DFT results

HSE06 gives Ag_Zr in ordered Hf₀.₅Zr₀.₅O₂ (P-1) (ordered phase of the alloy) (remark: less sure for a partly filled d or f shell; the host's gap may be too narrow) a transition level ε(+1/−1) measured from the VBM of 1.33 eV, a transition level ε(+1/−1) measured down from the CBM of 4.12 eV, a transition level ε(−1/−2) measured from the VBM of 2.08 eV, a transition level ε(−1/−2) measured down from the CBM of 3.36 eV, a transition level ε(−2/−3) measured from the VBM of 2.98 eV and a transition level ε(−2/−3) measured down from the CBM of 2.47 eV. HSE06 predicts that Niᵢ in ordered In₀.₂₅Al₀.₇₅P (P-43m) (ordered phase of the alloy) (remark: a lower state may be missing; less sure for a partly filled d or f shell; the host's gap may be too narrow; this method missed its lab check) has a transition level ε(+1/0) measured from the VBM of 1.18 eV and a donor ionization energy (+1/0) of 1.23 eV. HSE06 predicts that As_O in tetragonal lead titanium oxide (site 1b, first coordination shell 1 × Ti, average site–Ti distance 1.76 Å) (remark: an unsure finite-size correction; the host's gap is unsure; not checked against measurements) has a transition level ε(+7/+5) measured from the VBM of 0.61 eV and a transition level ε(+7/+5) measured down from the CBM of 2.51 eV. HSEsol predicts that the F_O–In_Hf complex in monoclinic hafnium dioxide (most stable geometry for each charge state) (remark: not checked against measurements) has a transition level ε(+1/0) measured from the VBM of 0.29 eV, a pressure coefficient of the (+1/0) charge transition level with respect to the valence band edge of 4 meV/GPa and a pressure coefficient of the (+1/0) transition level relative to the conduction band, as depth below the CBM of 8 meV/GPa. DD-RSH-CAM predicts that Auᵢ in rhombohedral molybdenum(IV) sulfide (remark: a lower state may be missing; spin-orbit coupling matters here, and is left out; a less sure level; may be too deep; less sure for a partly filled d or f shell; this method missed its lab check) has a transition level ε(+1/0) measured from the VBM of 1.11 eV and a donor ionization energy (+1/0) of 0.21 eV. DD-r²SCAN predicts that In on P's site in zinc-blende InP (F-43m) (in its lowest form at each charge) (remark: the spin is unsure) has a transition level ε(+1/0) measured from the VBM of 0.73 eV, a pressure coefficient of the (+1/0) charge transition level with respect to the valence band edge of -10 meV/GPa and a pressure coefficient of the (+1/0) transition level relative to the conduction band, as depth below the CBM of 97 meV/GPa. r2SCAN gives the C_Si–C_Si complex in beta-silicon nitride (P6₃/m) (total magnetization (μB): 0 for q = 0, 1 for q = -1, metastable minimum for q = 0) (remark: one charge is never the lowest (negative U); the pair isn't bound at some charges; this method missed its lab check) an acceptor ionization energy (0/−1) of 2.31 eV and a transition level ε(0/−1) measured down from the CBM of 2.68 eV. HSE06 gives Ni_Mo in 2H-molybdenum diselenide (remark: less sure for a partly filled d or f shell; this method missed its lab check) an acceptor ionization energy (0/−1) of 0.58 eV and a transition level ε(0/−1) measured down from the CBM of 0.83 eV. DD-RSH-CAM gives In_La in cubic lanthanum(III) oxide (Wyckoff 8a site, 6-fold coordinated by O, mean neighbour distance 2.45 Å) (remark: r2SCAN misplaces the host's 4f levels; the carriers may be the host's own; a charge may not be stable; the host's gap may be too wide) a transition level ε(+2/0) measured from the VBM of 1.74 eV and a transition level ε(+2/0) measured down from the CBM of 4.47 eV. dielectric-dependent range-separated hybrid r²SCAN gives a vacancy of Mo beside O on Te's site in free-standing monolayer 2H-MoTe2 (remark: such values missed their lab check) a transition level ε(+1/0) measured from the VBM of 0.37 eV, a donor ionization energy (+1/0) of 1.53 eV, a (+1/0) transition level referenced to vacuum of -5.03 eV, an acceptor ionization energy (0/−1) of 0.98 eV, a transition level ε(0/−1) measured down from the CBM of 0.92 eV and a (0/-1) transition level referenced to vacuum of -4.42 eV. DD-PBE0 on r²SCAN geometries gives an extra Sb atom in amorphous AlN (mean over cells' lowest sites) (remark: not checked against measurements; a learned potential made the glass) a transition level ε(+3/+2) measured from the VBM of 1.01 eV, a transition level ε(+2/+1) measured from the VBM of 1.19 eV and a transition level ε(+1/−1) measured from the VBM of 2.96 eV. DD-RSH-CAM gives Ir_Sr in Aurivillius-phase SBT (Cmc2₁) (remark: spin-orbit coupling matters here, and is left out; less sure for a partly filled d or f shell) a transition level ε(+3/+1) measured from the VBM of 1.33 eV, a transition level ε(+3/+1) measured down from the CBM of 3.10 eV, a transition level ε(+1/−1) measured from the VBM of 3.31 eV and a transition level ε(+1/−1) measured down from the CBM of 1.12 eV. HSE06 gives the Al_Zn–Al_Zn complex in sphalerite (zinc(II) sulfide) (most stable geometry for each charge state) (remark: the pair may not be bound; not checked against measurements) a transition level ε(+2/0) measured from the VBM of 3.03 eV, a pressure coefficient of the (+2/0) charge transition level with respect to the valence band edge of -17 meV/GPa and a pressure coefficient of the (+2/0) transition level relative to the conduction band, as depth below the CBM of 80 meV/GPa. r²SCAN+rVV10 with HSE06 band edges + a hydrogenic model with r²SCAN's band mass predicts that Er_Cd in hexagonal cadmium(II) sulfide (remark: this method missed its lab check; 4f levels left out) has a transition level ε(+1/0) measured from the VBM of 2.20 eV and a donor ionization energy (+1/0) of 0.03 eV. HISS gives Bᵢ in cubic diamond (carbon) (total magnetic moment 1 μB for q = 0 and 0 μB for q = -1) (remark: the same atoms are lower as another defect; may be a broken-symmetry spin state; it has rearranged away from the named sites; this method missed its lab check) an acceptor ionization energy (0/−1) of 3.32 eV and a transition level ε(0/−1) measured down from the CBM of 2.69 eV. r2SCAN gives N on O's site next to Si on Hf's site in HfSiO4 (I41/amd) (in its lowest form at each charge) (remark: not checked against measurements) a transition level ε(+1/0) measured from the VBM of 1.35 eV, a pressure coefficient of the (+1/0) charge transition level with respect to the valence band edge of -4 meV/GPa and a pressure coefficient of the (+1/0) transition level relative to the conduction band, as depth below the CBM of 29 meV/GPa.